Simulation summary

crystal; space group; functional; remark; near-Fermi-level density of states (DOS, window half-width ≈ 0.4 eV) [states/eV per atom]; maximum site-projected spin moment [Bohr magnetons]; measured
PtMn; P4/mmm; PBEsol; doubtful: the run may have ended in a false, metastable or unconverged electronic or spin state; 0.631; 3.499; ordered moment = 4.3 μB (tetragonal, for Mn, 290 K)